According to r2SCAN ΔSCF on r2SCAN+rVV10 geometries, a surface Ni atom (bonded to 6 Si, and to Co of the adsorbate; 1.4 Å below the adsorbate-free surface's top heavy atom) beside intact adsorbed CoCp(CO)2 on bare NiSi (010) substrate (Pnma axes, b < a, c) (surface coverage 0.89 nm⁻²) (remark: its lab check passed, but had no case like this; the thin slab distorts; the surface is metastable, as it has a lower form; partly dissociated, with a bond stretched by over 18%) has a Ni 2p3/2 CLS relative to the substrate component of -0.32 eV and a final-state term of ΔE_B(Ni 2p3/2) relative to the substrate peak of -0.08 eV. According to PBEsol ΔSCF on r2SCAN+rVV10 geometries, a Ni atom (in C3NiO3; bonded to 3 C, and to 3 Ir of the surface) of the adsorbed product of the step Ni(CO)4 → Ni(CO)3* + CO* on bare Ir(111) (coverage 0.98 per nm²) (remark: not checked against measurements; the product may have lower forms; less sure for a transition metal in a compound) has a shift in Ni 2p3/2 core ionisation energy (binding energy plus adsorbate-free surface work function) relative to nickel attached to 4 C in Ni(CO)4 gas of -3.15 eV.